Computed values

formula & case & method & remark & C_Q(¹⁷O) [MHz] & electric field gradient asymmetry parameter \\
\hline
low-density a-InGaZnO$_{4}$ (ρ = 5.24 g/cm³) & O atom (bonded to 1 In and 2 Ga; 3.11 Å from the defect) (the lower in coupling of 2 such) at an O vacancy (charge 0; the missing O was bonded to 2 In and 1 Ga; nearest metals In at 2.4 Å, In at 2.5 Å, Ga at 3.1 Å, Ga at 3.4 Å and In at 3.5 Å) & r2SCAN & such values missed their lab check; a learned potential made the glass & 4.89 & 0.34 \\